DFT results

| Crystal | Symmetry | System | Method | Remark | Result |
|---|---|---|---|---|---|
| BaAl(BO3)F2 | P-62c | La dopant on a Ba site | r2SCAN with HSE06 band edges | further charges may be stable | (−1/+1) thermodynamic transition level above the valence band edge 7.13 eV; (−1/+1) thermodynamic transition level below the conduction band edge 1.17 eV; (−3/−1) thermodynamic transition level above the valence band edge 7.84 eV; (−3/−1) thermodynamic transition level below the conduction band edge 0.47 eV |
| Rb3Sr2NpTe6 | C2/m | - | r2SCAN+rVV10 | - | average Bader volume of Rb 30.4 Å³; average Bader volume of Sr 20.8 Å³; average Bader volume of Np 22.4 Å³; average Bader volume of Te 54.0 Å³ |
| SrIrSi | P213 | iridium-193 Mössbauer spectra | r2SCAN | - | nuclear quadrupole splitting of Ir 4.00 mm/s; Vzz at the Ir nucleus 25.9 ×10²¹ V/m²; EFG asymmetry parameter η at the Ir site 0.00 |
| TiVMoMn | P4mm | - | r2SCAN + spin-orbit coupling | - | orbital contribution to the Ti magnetic moment with spins oriented along the c axis -0.021 Bohr magnetons; orbital contribution to the Mn magnetic moment with spins oriented along the c axis 0.010 Bohr magnetons; m_orb(Ti) for M ∥ a -0.015 Bohr magnetons |
| PtSe2Cl2 | C2/m | - | r2SCAN+rVV10 shifted to the HSE06 gap | - | α_dir(589 nm) 20 per μm |
| Ca6Si2N | Fm-3m | - | r2SCAN | - | mean atomic volume 25 Å³ per atom |
| HfNbMnFe | P4mm | - | r2SCAN | - | mean spins by Hirshfeld partitioning (Fe) 1.12 μB |
| Mg2AuGa | P21/m | gold-197 Mössbauer spectra | r2SCAN | - | nuclear quadrupole splitting of Au 1.98 mm/s; Vzz at the Au nucleus 18.5 ×10²¹ V/m²; EFG asymmetry parameter η at the Au site 0.23 |
| HoIrSi | Pnma | - | r2SCAN | - | Vzz at the Ir nucleus -14.5 ×10²¹ V/m²; EFG asymmetry parameter η at the Ir site 0.94; Ir NQCC (absolute value) 287 MHz; highest-frequency Ir NQR line 163 MHz |
| La3ONS2 | C2/m | F dopant on an O site | r2SCAN with HSE06 band edges | further charges may be stable | (0/+1) thermodynamic transition level above the valence band edge 2.88 eV |
| CaAg6F12 | P-1 | - | HSE06 | - | calculated bandgap energy 1.6 eV |
| Sc3GaO6 | R-3 | Sm dopant on a Sc site, in the growth limit that most favours this defect | r2SCAN with HSE06 band edges | - | charge-state +1 formation energy (EF at the VB maximum) 0.52 eV |